C₆H₆IN (P2₁/m) / PET-MAD-S 1.6+D3(BJ) (machine-learned potential) / E_f: 0.0 eV per atom
intermetallic Pt₃AuBi₈ (R-3) / vdW-DF-C09 (remark: doubtful: it includes the strain energy of another functional's geometry) / E_f: -0.1 eV per atom
strontium tin sulfide (Sr₃SnS) (Pm-3m) / r2SCAN / E_f: -1.3 eV per atom
intermetallic LaV₂ (P6/mmm) / HSE06 (remark: not the ground state; doubtful: it relaxed to a cell whose proportions differ from the given one's by over 8%) / E_f: 0.9 eV per atom
yttrium platinum telluride (Y₄PtTe₃) (Cmmm) / r2SCAN / E_f: -1.5 eV per atom
intermetallic TiAu₃ (Pmmn) / r2SCAN / E_f: -0.4 eV per atom
Gd2Rh3Al (R-3m) / MACE-MPA-0 (machine-learned potential) / E_f: -0.9 eV per atom
Ag₂In₄BiSbTe₄ (C222) / PET-MAD-S 1.6+D3(BJ) (machine-learned potential) / E_f: -0.3 eV per atom
MgSnGeO₅ (C2/c) / r2SCAN / E_f: -2.1 eV per atom
AgCuAlInS₄ (I-4) / MACE-MPA-0 (machine-learned potential) / E_f: -0.6 eV per atom
Sr₂CuWO₆ (strontium copper tungstate) (C2/m) / PBEsol / E_f: -2.3 eV per atom
intermetallic Mg₂ZrAu (I4/mmm) / r²SCAN+rVV10 (remark: doubtful: it includes the strain energy of another functional's geometry) / E_f: -0.3 eV per atom
ordered HfSi₀.₅Ge₀.₅O₄ (Pmma) / PBEsol / E_f: -2.7 eV per atom
intermetallic Mn₆IrCo (P4/mmm) / PBEsol / E_f: -0.1 eV per atom
VSnS₂Se₂ (P-3m1) / vdW-DF-cx (remark: doubtful: it includes the strain energy of another functional's geometry) / E_f: -0.6 eV per atom
Ru2Rh2Co (R3m) / BEEF-vdW (remark: doubtful: it includes the strain energy of another functional's geometry) / E_f: 0.1 eV per atom
cerium rhodium boride (CeRh₃B) (Pm-3m) / SevenNet-l3i5 (machine-learned potential) / E_f: -0.8 eV per atom
intermetallic MgVIr₄Ga₂ (P4/mmm) / r2SCAN / E_f: -0.6 eV per atom
RuAl2B2 (P4/mbm) / RPA@PBEsol (remark: doubtful: it includes the strain energy of another functional's geometry) / E_f: -0.3 eV per atom
intermetallic LaPtNiIn₂ (P4/nmm) / PBEsol / E_f: -0.6 eV per atom
La2FeO4 (Fmmm) / r2SCAN / E_f: -3.0 eV per atom
titanium tin sulfide (Ti₄SnS₁₀) (C2/m) / BEEF-vdW (remark: doubtful: it includes the strain energy of another functional's geometry) / E_f: -1.1 eV per atom
Y2CS (R-3m) / HSE06 (remark: doubtful: it includes the strain energy of another functional's geometry) / E_f: -1.5 eV per atom
intermetallic Fe₇Co (R-3m) / PBEsol / E_f: 0.0 eV per atom
Ta₂SnS₄Te₂ (P3m1) / r²SCAN+D3(BJ) / E_f: -0.8 eV per atom
ordered Mg₀.₅Cd₀.₅Cl (P6₃/mmc) / rVV10 / E_f: -1.4 eV per atom
MgCdZn2S4 (I-42m) / HSE06 / E_f: -1.0 eV per atom
Ta₄C₃P (R-3m) / LDA (remark: doubtful: it includes the strain energy of another functional's geometry) / E_f: -0.6 eV per atom
intermetallic Mn₃Fe₂Pt (P3m1) / AM05 (remark: not the ground state; doubtful: it includes the strain energy of another functional's geometry) / E_f: 0.4 eV per atom
CuAsN2 (I-42d) / PBEsol+D3 / E_f: 0.3 eV per atom
AgCu2AsSO3 (Cm) / MACE-MPA-0 (machine-learned potential) / E_f: -0.6 eV per atom
indium germanide (In₂Ge) (Fm-3m) / PET-OMat-S (machine-learned potential) / E_f: 0.1 eV per atom